Crystal & Symmetry & Theory & Share of the lattice thermal conductivity that is tunnelling between modes at 300 K by the Boltzmann equation in HSE06 [%] & Ratio of the best direction's lattice thermal conductivity to the worst's at 300 K by the Boltzmann equation in HSE06 & Lattice thermal conductivity in HSE06 at 300 K in the worst direction [W/(m K)] & Mean width of the phonons, as a share of their frequency, at 300 K by the Boltzmann equation in HSE06 [%] & Mean lattice thermal conductivity at 300 K by the Boltzmann equation in HSE06 [W/(m K)] \\
\hline
Al2Zn3SeS5 & R3 & Boltzmann equation in the hybrid HSE06 & 1.45 & 1.10 & 8.40 & 1.37 & 8.91 \\